First-principles data

| Compound | Symmetry | System | Theory | Remark | Result |
|---|---|---|---|---|---|
| Fe₂NiPtB₄ | Pm | -3% biaxial strain in the (001) plane | PBEsol | - | N(E) within ~0.2 eV of EF 0.410 states/eV per atom; electron spin polarization in an energy window around EF -37.34 %; highest spin moment of any atom 0.820 μB; strain-induced change in total energy 15.42 meV per atom; mean in-plane stress σ∥ (positive = tensile) -10.06 GPa |
| Ag₂MnN₂ | P3̄m1 | - | LDA (VWN) | - | N(E) within ~0.2 eV of EF 0.449 states/eV per atom; electron spin polarization in an energy window around EF 38.00 %; highest spin moment of any atom 2.261 μB |
| rock-salt VN | Fm3̄m | - | r²SCAN | - | N(E) within ~0.2 eV of EF 0.838 states/eV per atom; average Fermi velocity 4.387 10⁵ m/s |
| NbSnS₂Se₂ | P3m1 | - | PBE+D3(BJ) | - | N(E) within ~0.2 eV of EF 0.551 states/eV per atom |
| Pb₂HgSn₂Te₅ | P4mm | at 4 GPa | LDA+SOC | - | N(E) within ~0.2 eV of EF 0.337 states/eV per atom |
| Ti2VC3 | Immm | -1% biaxial strain in the (100) plane | PBEsol | - | N(E) within ~0.2 eV of EF 0.329 states/eV per atom; strain-induced change in total energy 3.902 meV per atom; mean in-plane stress σ∥ (positive = tensile) -6.452 GPa |
| fluorite-type LaH2 | Fm-3m | +0.75% uniaxial strain along [001] | PBE | - | N(E) within ~0.2 eV of EF 0.316 states/eV per atom; average Fermi velocity 5.155 10⁵ m/s; strain-induced change in total energy 0.136 meV per atom; uniaxial stress (tension positive) 0.375 GPa |
| ordered Zr₀.₅Ti₀.₅Ir₂ | F4̄3m | - | BLYP | - | N(E) within ~0.2 eV of EF 1.107 states/eV per atom |
| Co₂NiSi₆ | P3̄m1 | -0.5% biaxial strain in the (0001) plane | PBEsol | - | N(E) within ~0.2 eV of EF 0.215 states/eV per atom; strain-induced change in total energy 0.754 meV per atom; mean in-plane stress σ∥ (positive = tensile) -2.034 GPa |
| Mn₃Ru₃Ge₂ | Amm2 | - | PBE | - | N(E) within ~0.2 eV of EF 0.916 states/eV per atom; electron spin polarization in an energy window around EF -12.65 %; highest spin moment of any atom 2.624 μB |
| NiO | - | 2D sheet, -2% biaxial strain in its plane | PBE | doubtful | N(E) within ~0.2 eV of EF 0.766 states/eV per atom; strain-induced change in total energy 20.78 meV per atom |
| FeCoNi | P3m1 | - | PBEsol | - | N(E) within ~0.2 eV of EF 1.237 states/eV per atom; average Fermi velocity 2.434 10⁵ m/s; electron spin polarization in an energy window around EF -70.09 %; highest spin moment of any atom 2.502 μB |